Formula & Space group & Case & Method & Remark & Result \\
\hline
Pt4Cu3 & I4/mmm, #139 & - & DFT (LDA) & - & density of states N(E) averaged over approximately EF ± 0.4 eV 0.952 states/eV per atom \\
Sn4Sb3Te & Cmmm, #65 & Sb(i) (q = 0), 32-atom cell, chemical potentials of the pure elements & DFT (LDA) & - & E_form 1.92 eV \\
ordered ZrSe1.5Te0.5 & - & Se(Te) (q = 0) in a sheet, simulation box of 36 atoms & DFT-HSE06 & - & calculated max. energy gap near EF 0.753 eV; calculated gap between the highest occupied and lowest unoccupied levels 0.753 eV \\
ordered PbCdS1.5Te0.5 & Cm, #8 & (0 1 0) face, 8.2-Å-thick slab & DFT-PBEsol & doubtful: the cells may differ in a second way, such as a distortion that only some of them made, so their differences needn't come from the stated change & surface energy 0.32 J m-2 \\
MgHfIr2 & Fm-3m, #225 & - & DFT-PBEsol & - & mean atomic volume 15.7 Å3/atom \\
Sr5O4 & I4/m, #87 & W(Sr) (5-fold site), 1 out of 20 & r2SCAN+D3(BJ) & - & net spin magnetization integrated over the cell 3.926 μ_B \\
CsHO & Pnma, #62 & - & HISS+SOC & - & calculated direct gap Eg,dir 6.100 eV \\
Ti2TaSi6 & C222, #21 & - & PBEsol+DMFT & - & largest persistent d-electron local moment in the paramagnet 0.000 μ_B; largest equal-time local magnetic moment of any d shell 1.631 μ_B; quasiparticle mass renormalization 1.068 \\
ordered Mg0.5Zn0.5InSiN3 & P1, #1 & - & DFT-r2SCAN & doubtful & harmonic average of the effective mass of holes over crystal directions 0.905 m_e \\
Pd7Au2 & C2/m, #12 & - & DFT-PBEsol & - & vt (polycrystal) 1.935 km/s; Debye temperature derived from elastic moduli 263.3 K \\
Hf2MoN3 & P-6m2, #187 & C(N) (site 3 of 3), 1 out of 24 & DFT-r2SCAN & - & length of lattice vector a 3.050 Å; c 16.52 Å; mean dopant-site bond length (CN = 6) 2.219 Å; change in average atomic volume 0.282 % \\
BiIn2SbTe6 & Pm & sheet, 1 layer & r2SCAN+D4 & doubtful & electron affinity 4.64 eV \\